DFT results

Crystal & System & Theory & Remark & Result \\
\hline
RuCp2 adsorbed on dried amorphous SiO2, with strained, exposed Si and 1.4 free OH per nm² & adsorbed as the whole molecule, 0.69 per square nanometre & RPBE-D3//r²SCAN+rVV10 & the same calculation in r2SCAN+rVV10 missed its lab check; one small patch, and a learned potential made the glass; the surface is metastable, as it has a lower form & adsorption energy, negative when adsorption is favourable -0.75 eV \\
CH2CO adsorbed on Ir(111) precovered with 7.8 CO per nm² & 1.03 nm² cell & r²SCAN+rVV10//rev-vdW-DF2 & the same calculation in rev-vdW-DF2 missed its lab check on clean surfaces; the layer rearranges into a higher form than its reference, and a lower one may exist & surface binding energy of the adsorbate, E$_b$ (negative if bound) -1.40 eV; adsorption energy difference from the bare surface (positive if weaker) 0.78 eV \\
1,2,4-triazole adsorbed on Ru(0001), with a quarter layer of O in hcp hollows (2×2) & adsorbed as the whole molecule, 0.99 per square nanometre & rev-vdW-DF2 & not checked against measurements & adsorption energy, negative when adsorption is favourable -1.61 eV \\
WO2F2 adsorbed on W(110) & - & rev-vdW-DF2 & this method missed its lab check & surface binding energy of the adsorbate, E$_b$ (negative if bound) -3.74 eV; ΔE$_f$ [W(s), HF(g), H$_2$O(g), H$_2$(g) reference] -4.51 eV \\
TiCl$_4$/α-Al$_2$O$_3$(0001) adsorption system, fluorinated surface with 15.3 bridging fluorine atoms/nm² & adsorbed as the whole molecule, 0.73 per square nanometre & RPBE-D3//r²SCAN+rVV10 & not checked against measurements & adsorption energy, negative when adsorption is favourable -0.37 eV \\
CH3CCC(CH3)O adsorbed on Al/Rh-terminated RhAl(110) & - & RPBE//rev-vdW-DF2 & the same calculation in rev-vdW-DF2 missed its lab check & surface binding energy of the adsorbate, E$_b$ (negative if bound) -1.44 eV; formation energy (gas-phase references: CH$_4$, H$_2$O, H$_2$) 6.44 eV \\
CF$_2$ adsorbate on Si(111) with a complete Si–H termination layer & adsorbed as the whole molecule, 0.87 per square nanometre & rev-vdW-DF2//r²SCAN+rVV10 & not checked against measurements; at best metastable, as a reacted form is lower in r2SCAN+rVV10 & adsorption energy, negative when adsorption is favourable -0.11 eV \\
CF$_2$ on an a-HfO$_2$ surface with an OH density of 6.7 nm⁻² & adsorbed as the whole molecule, 0.84 per square nanometre & rev-vdW-DF2//r²SCAN+rVV10 & not checked against measurements; partly dissociated, with a bond stretched by over 18%; one small patch, and a learned potential made the glass; at best metastable, as a reacted form is lower in r2SCAN+rVV10; a bond of the surface opens & adsorption energy, negative when adsorption is favourable -1.44 eV \\
butanal adsorbed on TiN(111), with a full layer of O in the places of the next N, and H on one O in three & adsorbed as the whole molecule, 1.08 per square nanometre & r²SCAN+rVV10 & not checked against measurements; an idealized termination; at best metastable, as a reacted form is lower in r2SCAN+rVV10 & adsorption energy, negative when adsorption is favourable -0.80 eV \\
PtF$_2$ adsorbed on Si-terminated PtSi(011) (axes b < a < c) & - & r²SCAN+rVV10//rev-vdW-DF2 & the same calculation in rev-vdW-DF2 missed its lab check; some starts fell apart, so it may be short-lived & surface binding energy of the adsorbate, E$_b$ (negative if bound) -3.60 eV; formation energy, ΔE$_{form}$, using solid Pt, HF gas and H$_2$ gas as references 1.05 eV \\
SiHF$_3$ adsorbed on the Mo(110) surface & - & optB88-vdW//rev-vdW-DF2 & the same calculation in rev-vdW-DF2 missed its lab check; some starts fell apart, so it may be short-lived & surface binding energy of the adsorbate, E$_b$ (negative if bound) -0.29 eV; formation energy (gas-phase references: HF, SiH$_4$, H$_2$) -4.36 eV \\
Zr(NEtMe)4 adsorbed on bare CoSi2(111), ending in a Si-Co-Si trilayer & adsorbed as the whole molecule, 0.91 per square nanometre & rev-vdW-DF2 & not checked against measurements & adsorption energy, negative when adsorption is favourable -3.38 eV \\
BF3 adsorbed on β-Si3N4(0001) with 6.0 OH and 6.0 NH per nm² & coverage 0.67 per nm², intact & ωB97M-V//r²SCAN+rVV10 & not checked against measurements; the surface is metastable, as it has a lower form; a bond of the surface opens & adsorption energy, negative when adsorption is favourable -0.87 eV \\
BCl$_3$ adsorbed on H-terminated 4H-SiC(0001), with one H on each top Si atom & adsorbed as the whole molecule, 1.02 per square nanometre & HSE06-D3//r²SCAN+rVV10 & not checked against measurements & adsorption energy, negative when adsorption is favourable -0.38 eV \\
TiCl$_4$ adsorbate on Ge(111) with a complete Ge–Cl termination layer & adsorbed as the whole molecule, 0.80 per square nanometre & r²SCAN+rVV10 & not checked against measurements & adsorption energy, negative when adsorption is favourable -0.32 eV \\
NHNH adsorbed on the Cu(111) surface & - & rev-vdW-DF2 & this method missed its lab check & surface binding energy of the adsorbate, E$_b$ (negative if bound) -0.96 eV; formation energy relative to NH$_3$(g) and H$_2$(g) 2.29 eV \\
MoI$_3$(ads) on hex. MoSi$_2$(10$\bar{1}$1) (Si-term.) & - & rev-vdW-DF2 & this method missed its lab check; the surface itself rearranges; some starts fell apart, so it may be short-lived & surface binding energy of the adsorbate, E$_b$ (negative if bound) -4.46 eV; formation energy, ΔE$_{form}$, using solid Mo, HI gas and H$_2$ gas as references -3.58 eV \\
H$_2$ on a chlorinated rutile TiO$_2$(110) slab with 2.6 terminal and 2.6 bridging Cl per square nanometre & adsorbed as the whole molecule, 0.87 per square nanometre & rev-vdW-DF2//r²SCAN+rVV10 & not checked against measurements; depends on the slab's thickness & adsorption energy, negative when adsorption is favourable -0.16 eV \\
N$_2$H$_4$ adsorption complex on hydroxylated wz-ZnO(10$\bar{1}$0) (3.0 terminal OH/nm², 3.0 bridging OH/nm², 3.0 H$_2$O/nm²) & adsorbed as the whole molecule, 0.75 per square nanometre & HSE06-D3//r²SCAN+rVV10 & not checked against measurements & adsorption energy, negative when adsorption is favourable -0.72 eV \\